Computed values

* Sr3YSbTe3 (P4/mmm), gap: HSE06, wavelength: 589, thickness: 500: r2SCAN with spin-orbit coupling, by independent particles and with the shift to HSE06's gap spread in the absorption edge across light polarizations with SOC 1.40 eV, upper limit of solar power conversion efficiency (PCE) for a 500 nm film with SOC included 13.1 %, high-frequency dielectric constant in the independent-particle approximation with spin-orbit coupling 8.68
* KAuS2 (C2/m), gap: HSE06, wavelength: 589, thickness: 500: r2SCAN with spin-orbit coupling, by independent particles and with the shift to HSE06's gap spread in the absorption edge across light polarizations with SOC 2.44 eV, absorption coefficient at 589 nm with SOC 0.00 per μm, upper limit of solar power conversion efficiency (PCE) for a 500 nm film with SOC included 7.5 %, high-frequency dielectric constant in the independent-particle approximation with spin-orbit coupling 5.64
* rhombohedral MgTeCl6 (R3, no. 146), gap: G0W0, wavelength: 230, thickness: 500: r2SCAN with spin-orbit coupling, by independent particles and with the shift to G0W0's gap spread in the absorption edge across light polarizations with SOC 0.00 eV, upper limit of solar power conversion efficiency (PCE) for a 500 nm film with SOC included 0.0 %, high-frequency dielectric constant in the independent-particle approximation with spin-orbit coupling 3.94, Abbe number including spin–orbit coupling 20.2
* m-Ag2Mo2O7, gap: HSE06, wavelength: 589, thickness: 500: r2SCAN with spin-orbit coupling, by independent particles and with the shift to HSE06's gap spread in the absorption edge across light polarizations with SOC 0.04 eV, absorption coefficient at 589 nm with SOC 0.00 per μm, upper limit of solar power conversion efficiency (PCE) for a 500 nm film with SOC included 2.8 %, high-frequency dielectric constant in the independent-particle approximation with spin-orbit coupling 5.52, Abbe number including spin–orbit coupling 11.6
* tetragonal Cs2SBr4 (P4/mmm, no. 123), gap: HSE06, wavelength: 589, thickness: 500: r2SCAN with spin-orbit coupling, by independent particles and with the shift to HSE06's gap spread in the absorption edge across light polarizations with SOC 2.83 eV, absorption coefficient at 589 nm with SOC 0.00 per μm, upper limit of solar power conversion efficiency (PCE) for a 500 nm film with SOC included 1.0 %, high-frequency dielectric constant in the independent-particle approximation with spin-orbit coupling 3.77, Abbe number including spin–orbit coupling 10.2